According to DFT (PBEsol), W2Pt3Pd (Pmm2) has a lowest zone-centre optic mode frequency (negative when imaginary) of 79.55 1/cm.
According to EAM (force field), TiPtPdAu (I-4m2) has a lowest zone-centre optic mode frequency (negative when imaginary) of 98.06 1/cm.
At the PET-MAD-S 1.6 (machine-learned potential) level, CsInBiH (P3m1) shows a lowest zone-centre optic mode frequency (negative when imaginary) of 53.76 1/cm.
At the r2SCAN meta-GGA level, Na2MgSnSe4 (I-4) shows a lowest zone-centre optic mode frequency (negative when imaginary) of 55.87 1/cm.
At the r2SCAN meta-GGA level, In2Cu2Sn (C2/c) shows a lowest zone-centre optic mode frequency (negative when imaginary) of 35.21 1/cm.
At the DFT (PBEsol) level, Y3AgZn2 (P4/mmm) shows a lowest zone-centre optic mode frequency (negative when imaginary) of 75.70 1/cm.
According to DFT (PBEsol), YRuO4 (P2_1/c) has a lowest zone-centre optic mode frequency (negative when imaginary) of 58.50 1/cm.
At the DFT (PBEsol) level, LiRuO3 (P2_1/m) shows a lowest zone-centre optic mode frequency (negative when imaginary) of 61.32 1/cm.